Q: What does DD-r²SCANH with spin-orbit coupling give for cadmium silicon phosphide (I-42d)?
A: The computed band gap is 2.1 eV.
Experimentally, CdSiP2 (I-42d) has a band gap of 2.1 eV (single crystal).

Task: estimate the r2SCAN result for TiFeRuSi (F-43m).
Answer: density 7.84 g/cm³, energy above competing phases 39 meV/atom and cohesive energy 5.79 eV/atom

Task: estimate the r2SCAN result for Cu₃ZnGa₃ (P4mm).
Answer: formation energy -0.1 eV per atom

Q: What does r2SCAN give for Zn₂AuInTe₄ (I-42m)?
A: The density is 6.41 g/cm³, the energy above competing phases is 30 meV/atom and the cohesive energy is 2.65 eV/atom.